* W2Si3Ge (space group Amm2): GGA-PBEsol electronic density of states near the Fermi level (within about 0.2 eV) 0.333 states/eV per atom
* BiTe (bismuth monotelluride) (space group Fm3̄m, cubic), under biaxial strain of -0.75% in the (001) plane: r2SCAN+D3(BJ) electronic density of states near the Fermi level (within about 0.2 eV) 0.738 states/eV per atom, Fermi velocity averaged over the Fermi surface 12.42 10⁵ m/s, E_strain 1.507 meV/atom, average in-plane stress (tensile positive) -1.044 GPa
* Ca-Co-Rh compound Ca₂CoRh₃ (space group R3̄m, rhombohedral): AM05 electronic density of states near the Fermi level (within about 0.2 eV) 1.101 states/eV per atom, spin polarization near the Fermi level -37.08 %, highest spin moment of any atom 1.355 μB
* MgHf2C (space group R3m), on the lattice of MgTi2C: r2SCAN meta-GGA electronic density of states near the Fermi level (within about 0.2 eV) 0.663 states/eV per atom, Fermi velocity averaged over the Fermi surface 3.140 10⁵ m/s, elastic modulus C11 275.1 GPa, elastic modulus C12 154.1 GPa, elastic modulus C13 107.2 GPa, elastic modulus C33 285.9 GPa